α-quartz SiO2 (space group P3221), S on O's site next to Sn on Si's site, charge +1, spin 1/2, about C1 symmetry, nucleus: Sn with 3 O at 1.88 to 1.91 Å and 1 S at 2.45 Å, part of the defect, 2.45 Å from the atom with the most spin | r²SCAN on HSE06 geometries (remark: the isotropic part lacks core polarization) | isotropic ¹¹⁹Sn hyperfine coupling a: 167 MHz | axial ¹¹⁹Sn hyperfine coupling b (A∥ = a + 2b): 10.8 MHz
zinc-blende ZnS, Ag replacing Zn, spin magnetic moments of 1 and 0 μB in charge states 0 and -1, respectively | HISS (remark: such values missed their lab check) | relaxation energy (charge 0, from the geometry of charge -1): 0.27 eV | Huang Rhys factor (charge 0, from the geometry of charge -1): 11 | effective phonon energy (charge 0, along the 0/-1 configuration coordinate): 21 meV | relaxation energy (charge -1, from the geometry of charge 0): 0.31 eV | Huang Rhys factor (charge -1, from the geometry of charge 0): 12 | effective phonon energy (charge -1, along the 0/-1 configuration coordinate): 23 meV
reaction Ru(EtCp)2* → Ru(cyclo[C(CHCH3)CHCHCHCH])(EtCp)* + H* on Ru(0001) precovered with 3.8 CO per nm², surface cell area 1.59 nm² | rev-vdW-DF2 (remark: this method missed its lab check on clean surfaces' barriers; any barrier to entering the layer is left out) | energy of the transition state relative to the gas-phase reactant: -1.35 eV
aqueous-phase scission of the germanium–oxygen bond in GeF3-OGe(OH)3 (a molecular model for GeO2) by the HF2⁻ ion, extra explicit waters: 3, etchant: 1 M, mechanism: associative, path: alternative to the lowest found | ωB97M-V/SMD//B3LYP-D4 (remark: this method missed its lab check; rough, as a constrained structure stands in for a saddle) | Gibbs energy barrier at 25 °C (largest rise from the reactants or any minimum reached first): 59.9 kJ/mol